Computed values

Within r²SCAN, the 20 O atoms (those within 4 Å of the defect) at an O vacancy holding two H (charge 0; as two H on metals; the missing O was bonded to 1 Ga and 3 Zn; nearest metals Zn at 1.7 Å, Zn at 1.9 Å, Zn at 1.9 Å, Ga at 2.4 Å and In at 3.5 Å) in amorphous phase of In-Ga-Zn-O with 1:2:1 cation stoichiometry (remark: not checked against measurements; a learned potential made the glass; includes a lasting rearrangement of the glass) is found to have an average initial-state O 1s BE shift vs. the same atoms in the defect-free cell of 0.08 eV.

the F-43m InP host with silicon incorporated at 3.12% of the phosphorus lattice positions (6.1×10²⁰ cm⁻³) (periodic impurity array (q = 0), undoped r2SCAN+rVV10 latt. params., w/o SOC) was studied in TASK on r2SCAN geometries (remark: not checked against measurements), where its p/NA equals 1.

The reaction Ru(EtCp)(NC4H4) → Ru(EtCp)* + NC4H4* (Ru(EtCp)(NC4H4) = (ethylcyclopentadienyl)(pyrrolyl)ruthenium) at a full inhibitor layer of acetic acid (bound by AcOH → C2H3O2* + ½ H2; 7.6 per nm²) on clean Ru(0001) (1.57 nm² surface unit cell) was studied in optB88-vdW//r2SCAN+rVV10 (remark: not checked against measurements; a structure isn't fully relaxed; a surface atom is drawn up, over an unknown barrier; from a constrained structure, not a true saddle; its electronic state is in doubt; the inhibitors move aside, over an unknown barrier), where its transition-state energy relative to the separated reactants equals 7.13 eV, its activation barrier from the adsorbed state equals 7.82 eV and its shift of the transition-state energy by the inhibitor, inhibited less uninhibited surface, each at its best site equals 10.28 eV.

Within r2SCAN+rVV10, the reaction RuCp2 → C10H9Ru* + H* (by C-H scission, on the surface's metal atoms; RuCp2 = bis(cyclopentadienyl)ruthenium) at a full inhibitor layer of ethanol (bound by EtOH → C2H5O* + ½ H2; 6.7 per nm²) on clean TiN(100) surface (1.78 nm² surface unit cell) (remark: not checked against measurements; from a constrained structure, not a true saddle) is found to have a transition-state energy relative to the separated reactants of 2.55 eV, an activation barrier from the adsorbed state of 3.05 eV and a shift of the transition-state energy by the inhibitor, inhibited less uninhibited surface, each at its best site of 1.80 eV.

The ligand transfer F* + SiCl2(CH3)2 → Cl* + SiFCl(CH3)2, which hands Cl to a top In atom (originally bonded to 6 F) on InF3 (01-12) (surface unit cell of 1.17 nm²) was studied in r2SCAN+rVV10, where its TS Bader partial charge on the reacting F atom equals -0.86 e, its TS Bader partial charge on the reacting Si atom equals 2.96 e and its TS Bader partial charge on the reacting Cl atom equals -0.61 e.

A nearest-neighbor Pd_Si–H_i pair in Si (μ_tot(q = 0) = 1 μB, μ_tot(q = -1) = 0 μB) was studied in DD-r2SCAN (remark: the spin is unsure), where its transition level ε(0/−1) measured from the VBM equals 0.80 eV and its transition level ε(0/−1) measured down from the CBM equals 0.35 eV.

Within r²SCAN, wurtzite-type Al0.75Sc0.25N containing Hf at 6.25% of cation sites and charge-balancing cation vacancies at 2.08% of cation sites (film orientation (0001), 0% biaxial strain, Al32Sc12Hf3N48 simulation cell, one quasi-random structure) (remark: not checked against measurements) is found to have a lattice constant a of 3.276 Å and a c lattice parameter of 4.942 Å.

Slip on (010) with slip vector [001] in TiSi (Pnma) (interplanar spacing at the slip plane 1.82 Å, lattice parameters b < c < a) was studied in RPBE on r2SCAN geometries (remark: not checked against measurements), where its unstable SFE with out-of-plane relaxation only equals 2027 mJ/m².

Within r2SCAN+rVV10, S substituting for Mo in an isolated 2H-MoS2 monolayer biaxially compressed by 2% is found to have a lowest-energy charge state for a mid-gap Fermi level of 0.00 e.

Within HSE06-D3(BJ)//r2SCAN+rVV10, the reaction C11H19O2* + H2 → Hthd + H* at a full inhibitor layer of 2,2,6,6-tetramethyl-3,5-heptanedione (enol) (bound by Hthd + OH* → C11H19O2* + H2O; 1.4 per nm²) on a-SiO2 with a surface OH coverage of 4.1 per nm² (1.45 nm² surface unit cell) (remark: r2SCAN+rVV10 missed its lab check on layers' densities and losses; one patch of a glass that a learned potential made; the reference surface relaxed to a lower form; the slab has a lower form) is found to have an activation barrier from the adsorbed state of 1.93 eV, a transition-state energy relative to the separated reactants of 1.86 eV, an energy change of reaction from isolated reactants to adsorbed products of 0.51 eV, a ΔE_rxn (separated reactants → separated products) of 1.47 eV and a desorption energy of the gaseous by-product of 0.96 eV.

Within CCSD(T)//ωB97X-D3(BJ), the gas-phase ion-pair formation e⁻ + tBuSH → tBu⁺ + SH⁻ + e⁻ (parent molecule: tert-butanethiol) (remark: not checked against measurements) is found to have a 0 K thermochemical threshold energy of 7.63 eV.

Within r2SCAN ΔSCF, a random atom in amorphous In-Ga-Zn oxide (In:Ga:Zn = 2:2:1) (defect-free) (remark: not checked against measurements; a learned potential made the glass) is found to have a Ga 2p XPS binding-energy shift from the element's mean in the defect-free film (16-site average) of -0.10 eV, a lowest of 16 site-resolved gallium 2p binding-energy shifts, with the gallium mean in the defect-free film taken as zero of -0.48 eV, a Ga 2p binding energy minus its mean over Ga atoms in the defect-free film, highest of 16 sites of 0.27 eV, a Ga 2p ΔBE spread (1σ over 16 sites) of 0.18 eV, an average Ga 2p binding energy shift of the 9 Ga atoms coordinated by 4 O, with respect to the Ga average in the defect-free film of -0.06 eV and an average Ga 2p binding energy shift of the 7 Ga atoms coordinated by 5 O, with respect to the Ga average in the defect-free film of -0.15 eV.

the antipolar Pbca phase of HfO2 with 6.25% of the cations replaced by Y, another 3.12% by Ce and 1.56% of the O atoms removed for charge compensation (fully relaxed Hf29Y2CeO63 supercell, one special quasi-random structure) was studied in r2SCAN+rVV10 (remark: not checked against measurements), where its energy difference from the polar Pca2_1 phase, E − E(Pca2_1) equals -10.7 meV per formula unit.

Within r2SCAN+rVV10, Sr-doped anatase TiO2 with 1 Sr substituting for Ti and 1 oxygen vacancy per 8 formula units (most stable configuration found, fully relaxed cell, P1 symmetry) (remark: not checked against measurements; the anatase cell is probably only metastable; the anatase cell is partly reconstructed) is found to have an effective number of nearest neighbors around Sr of 6.4, a largest deviation of Sr from its ideal lattice site of 0.76 Å and a largest deviation of O from its ideal lattice site of 1.41 Å.

Within r2SCAN with semicore states, an O atom (bonded to 4 Zn at 1.99 to 2.09 Å) in amorphous phase of In-Ga-Zn-O with 1:1:4 cation stoichiometry (defect-free, melt-quenched sample 1) (remark: such values missed their lab check; a learned potential made the glass; the sign means little, as η is near 1) is found to have a ¹⁷O NMR quadrupolar coupling parameter C_Q of -2.00 MHz.

Within rev-vdW-DF2, SiO* on Si-terminated NiSi2(111) (remark: this method missed its lab check on binding energies) is found to have a free energy of adsorption with harmonic vibrational contributions at 200 °C and 10 Pa of -1.32 eV, a free energy of adsorption with harmonic vibrational contributions at 300 °C and 10 Pa of -1.07 eV and a free energy of adsorption with harmonic vibrational contributions at 400 °C and 10 Pa of -0.82 eV.

the bimolecular oxidative-addition reaction between Ni(CO)3(g) and Si2H6(g) producing Ni(SiH3)2(CO)3(g) was studied in r2SCAN-D4//ωB97X-D3(BJ) (remark: the same calculation in ωB97M-V missed its lab check on transition metals' reaction enthalpies; the bond is only partly broken in the product), where its enthalpy change of the reaction at 298 K equals -40.4 kJ mol⁻¹.

Within scalar-relativistic MP2, an isolated pair of neutral P and Sb atoms (lowest electronic state found, head-on collision, by centre-of-mass energy) (remark: not checked against measurements; less sure, as one determinant describes the pair poorly; the basis may hold a barely bound electron too tightly) is found to have a minimum approach distance at an energy of 3000 eV of 0.3812 Å.

H_i in a-In-Ga-Zn-O (In:Ga:Zn = 4:2:3) (mean value over samples) was studied in HSE (remark: a learned potential made the glass; the activation energy is too high, to judge by measurements), where its migration energy for long-range transport measured from the global-minimum site, charge state +1 equals 1.50 eV.

Within HISS, the F_O defect in a-In-Ga-O (In/Ga = 1/2) (at an O site with original bond lengths of 1.81 and 1.86 Å (Ga–O) and 2.06 Å (In–O)) (remark: a learned potential made the glass; not checked against measurements; one site in one model; the ion has left its site, so it's more like an interstitial near a neutral vacancy) is found to have a transition level ε(+1/−1) measured down from the CBM of -0.05 eV.

Within ωB97X-D3(BJ), gaseous Sb(OEt)2 (name: diethoxoantimony) is found to have a centre-to-ligand Sb–O distance of 1.954 Å and an O–Sb–O valence angle of 97 degrees.

Within r2SCAN+rVV10, the clean Cu(110) surface after uptake of 11.2 F atoms/nm² (surface unit cell of 0.72 nm²) (remark: a rebuilt layer, which a real surface needn't reach; from a provisional projection) is found to have an average ICOHP of the intact Cu–Cu back bonds before surface modification, for a lifted surface Cu that binds 2 added F of -1.03 eV and a mean ICOHP of the surviving back bonds to copper after modification, for a lifted surface copper atom bonded to 2 of the added fluorine atoms of -0.33 eV.

An unsupported (111) film with a thickness of 1.23 nm, made of CoSi2 (Fm-3m) (12 atomic layers, Si termination top and bottom, bulk-truncated d12(Si–Co) = 0.77 Å, ordered H adatoms (8.2 nm⁻²) on the top face only) was studied in r²SCAN, where its adsorption height of H relative to the highest film atom equals 0.94 Å, its d_min(H_ads–Co) equals 1.59 Å and its d_min(H_ads–Si) equals 1.71 Å.

Within rev-vdW-DF2 with HSE06 band edges, N on Se's site in 2H-WSe2 (P63/mmc) (with the pure elements as reservoirs) (remark: not checked against measurements) is found to have a defect formation energy at mid-gap of 0.88 eV and a defect charge state q (EF at midgap) of -1 e.

Within r2SCAN + one-dimensional multiphonon theory with HSE06 coupling, interstitial F next to interstitial H in monoclinic HfO2 (P21/c) (net spin 1 μB at charge +1 and 0 μB at charge 0) (remark: the host also self-traps holes; from an extrapolated curve; near or past the s-wave limit, so it only shows fast capture; such values missed their lab check badly, and real capture can be far faster) is found to have a σp(T = 300 K) for direct multiphonon capture of a hole at a defect of charge 0 of 3.6e-17 cm².

Within HSE06 on r2SCAN+rVV10 geometries, Al0.67Sc0.33N:P (wurtzite, 8.33% of anion sites substituted) (fully relaxed, one Al32Sc16P4N44 SQS, lowest unconstrained polarization switching pathway found for 48 f.u.) (remark: not checked against measurements) is found to have an activation barrier for ferroelectric switching of 54.3 meV per formula unit.

Within B3LYP-D4/C-PCM, the second transition state in the aqueous cleavage of the Si-Si bond of SiH2(OH)-SiH2CH3 (a cluster model of carbon-doped silicon) by HF2⁻ (3 further explicit waters, etchant at 1 mol/L, associative path; at this point: Si-Si breaks and 2 H transfers) is found to have a Si(central)–Si(leaving) bond length of 3.144 Å and an imaginary-mode frequency νi (magnitude) of 74 cm⁻¹.

gaseous W(CO)2(NO) (name: dicarbonyl(nitrosyl)tungsten) was studied in ωB97M-V//ωB97X-D3(BJ), where its W 5d component of the MO emptied upon vertical ionization equals 35 %, its O 2p component of the MO emptied upon vertical ionization equals 19 %, its C 2p component of the MO emptied upon vertical ionization equals 15 %, its N 2p component of the MO emptied upon vertical ionization equals 14 %, its proportion of the orbital vacated on vertical ionisation lying outside the occupied shells of the free atoms equals 8 % and its r_rms of the orbital vacated on vertical ionisation equals 2.1 Å.

Within r2SCAN+rVV10 with HSE06 band edges, Co_Ga in GaSb (remark: a further charge may be stable; this method missed its lab check) is found to have a most positive thermodynamically stable charge state of 0.00 e and a minimum stable charge state of -1 e.

the gas-phase dissociation Pd(allyl)(OH) → Pd(OH) + allyl was studied in PBE0-D3(BJ)//ωB97X-D3(BJ) (remark: not checked against measurements), where its 0 K bond dissociation energy equals 2.68 eV.

Within GGA-PBEsol, polar orthorhombic (Pca21) Hf0.5Zr0.5O2 with Ce on 6.25% of the cation sites (-3% biaxial strain relative to the polar phase's (001) plane, lowest-energy orientation for this phase, one Hf15Zr15Ce2O64 SQS cell) (remark: not checked against measurements) is found to have a pseudocubic short-axis length of 4.909 Å, an intermediate pseudo-cubic cell parameter of 5.103 Å and a longest pseudocubic lattice constant of 5.321 Å.

Within PW6B95-D3(BJ)//ωB97X-D3(BJ), the prereaction complex for the insertion IrF6(g) + SiCl2(g) → Ir(SiCl2F)F5(g) (quartet state) (remark: not checked against measurements; strong spin-orbit coupling is left out) is found to have a relative enthalpy ΔH at 298 K (isolated reactants taken as zero) of -221.0 kJ mol⁻¹.